Task: estimate the harmonic transition-state theory on RPBE//rev-vdW-DF2 result for the forward step dmap* + HCOOH* → Hdmap* + HCOO* on nickel(111) (Hdmap: 1-dimethylamino-2-propanol, dmap: 1-dimethylamino-2-propoxide) (remark: no saddle was found on the path).
Answer: log10 k_fwd (s⁻¹ per site, unit coverages) at 200 °C 5.7, log10 k_fwd (s⁻¹ per site, unit coverages) at 300 °C 7.0, log10 k_fwd (s⁻¹ per site, unit coverages) at 400 °C 7.9 and log10(k_rev/s⁻¹) at 300 °C, per site at unit coverages 5.8

Task: estimate the DD-r2SCAN result for Si on Hf's site in HfO2 in Pca21 (net spin 0 μB at charge 0 and 1 μB at charge -1, in a metastable form at charge 0) (remark: the carrier changes its orbital on the way; from an extrapolated curve; such barriers missed their lab check, and real ones can be far lower).
Answer: classical electron-capture energy barrier from the crossing of the configuration-coordinate curves, initial charge 0 0.05 eV and activation barrier for capture of an electron at charge 0, Marcus model 0.03 eV

Q: What does HSE06 on r2SCAN geometries give for an O atom (bonded to 2 In and 2 Zn at 1.95 to 2.19 Å) in amorphous oxide of In and Zn in the atomic ratio 1:2 (defect-free quenched configuration #4) (remark: such values missed their lab check; a learned potential made the glass)?
A: The C_Q (e²qQ/h) of ¹⁷O is 5.18 MHz.

Task: estimate the rev-vdW-DF2 result for Nb_6 cluster on monolayer MoTe2 (lowest-energy geometry found, no chemical reaction with the support) (remark: the same calculation in r2SCAN+rVV10 missed its lab check; rests on an intact structure that is metastable against reacting with the surface).
Answer: binding energy per atom relative to isolated adatoms (positive = bound) 2.64 eV, ΔE for detaching one adatom to infinite separation on the surface 3.38 eV and energy to split into supported clusters of 4 and 2 atoms 4.74 eV

Q: What does r2SCAN ΔSCF on r2SCAN+rVV10 geometries give for a surface N atom (bonded to 2 Si, and to C of the adsorbate; 0.2 Å below the adsorbate-free surface's top heavy atom) beside reacted HCOOH (split into OH (on Si) and CHO (on N and Si)) on clean (0001) surface of β-Si3N4 (θ = 0.67 nm⁻²) (remark: its lab check passed, but had no case like this; the surface is metastable, as it has a lower form; other products may be lower)?
A: The initial-state contribution to the N 1s core-level shift relative to the substrate peak is 2.18 eV.

Q: What does DD-r2SCAN give for the P self-interstitial in zinc blende GaP in F-43m, no. 216 (μ_tot(q = 0) = 1 μB, μ_tot(q = -1) = 0 μB)?
A: The configuration-coordinate difference ΔQ between the q = 0 and q = -1 equilibrium geometries is 6.99 amu^½ Å and the largest shift in atomic position between the relaxed 0 and -1 charge states is 0.46 Å.

Task: estimate the LAK on r2SCAN geometries result for an O atom (bonded to 1 In, 1 Ga and 1 Zn; 2.48 Å from the defect) at an O vacancy holding one H (charge -1; as H on metal; the missing O was bonded to 3 In and 1 Ga; nearest metals In at 1.8 Å, Ga at 1.9 Å, In at 2.4 Å, In at 2.8 Å and In at 3.4 Å) in amorphous multicomponent oxide with In, Ga and Zn cations in a mole ratio of 10:1:1 (remark: such values missed their lab check; a learned potential made the glass; it may ionize in a larger cell; metals trap two of the electrons, and in HSE06 such forms are almost never as stable as charge +1).
Answer: C_Q (e²qQ/h) of ¹⁷O 3.75 MHz

Task: estimate the harmonic transition-state theory on rev-vdW-DF2 result for CH2N(a) → HCN(a) + H(a) on RuAl(110)-Al/Ru (remark: this method missed its lab check on barriers).
Answer: log10(k1/s⁻¹), forward step, T = 200 °C 6.1, log10(k1/s⁻¹), forward step, T = 300 °C 7.4, log10(k1/s⁻¹), forward step, T = 400 °C 8.3 and log10(k_rev/s⁻¹) at 300 °C, per site at unit coverages 3.6